First-principles data

GaGeSb (Imma); r2SCAN+rVV10; theoretical density 5.44 g/cm3; ΔE vs. competing phases 153 meV/atom; cohesive energy per atom 3.28 eV atom⁻¹; density of states at the Fermi energy 0.13 per eV per atom
triclinic InNi2Sb3 (#1); r2SCAN+rVV10; theoretical density 7.28 g/cm3; ΔE vs. competing phases 43 meV/atom; cohesive energy per atom 3.68 eV atom⁻¹; density of states at the Fermi energy 0.34 per eV per atom
SnVO3F (C2/c); r2SCAN+rVV10; theoretical density 5.50 g/cm3; ΔE vs. competing phases 84 meV/atom; cohesive energy per atom 5.37 eV atom⁻¹
Sn5Ge4 (P-3); DFT-r2SCAN; theoretical density 5.52 g/cm3; ΔE vs. competing phases 33 meV/atom; cohesive energy per atom 3.50 eV atom⁻¹; density of states at the Fermi energy 0.01 per eV per atom
Rb6Cu2Pd7S12 (P2/m); r2SCAN+rVV10; theoretical density 4.56 g/cm3; ΔE vs. competing phases 24 meV/atom; cohesive energy per atom 3.81 eV atom⁻¹
monoclinic Hg2O3Zn (#9); r2SCAN+rVV10; theoretical density 9.63 g/cm3; ΔE vs. competing phases 57 meV/atom; cohesive energy per atom 2.75 eV atom⁻¹
tetragonal CdGeN2 (#92); r2SCAN+rVV10; theoretical density 6.62 g/cm3; ΔE vs. competing phases 49 meV/atom; cohesive energy per atom 3.86 eV atom⁻¹
cubic BiCdNa (#216); r2SCAN+rVV10; theoretical density 6.50 g/cm3; ΔE vs. competing phases 47 meV/atom; cohesive energy per atom 1.96 eV atom⁻¹; density of states at the Fermi energy 0.01 per eV per atom
Zr2AuIn2 (Fdd2); DFT-r2SCAN; theoretical density 9.41 g/cm3; ΔE vs. competing phases 114 meV/atom; cohesive energy per atom 4.35 eV atom⁻¹; density of states at the Fermi energy 0.64 per eV per atom
monoclinic BiPd2S6Zr (#11); r2SCAN+rVV10; theoretical density 5.44 g/cm3; ΔE vs. competing phases 61 meV/atom; cohesive energy per atom 4.38 eV atom⁻¹; density of states at the Fermi energy 0.02 per eV per atom
tetragonal Mn3Pd (#115); DFT-r2SCAN; theoretical density 7.61 g/cm3; ΔE vs. competing phases 4 meV/atom; cohesive energy per atom 3.71 eV atom⁻¹; density of states at the Fermi energy 0.58 per eV per atom
NaCaBi (P4/nmm); DFT-r2SCAN; theoretical density 4.89 g/cm3; ΔE vs. competing phases 14 meV/atom; cohesive energy per atom 2.64 eV atom⁻¹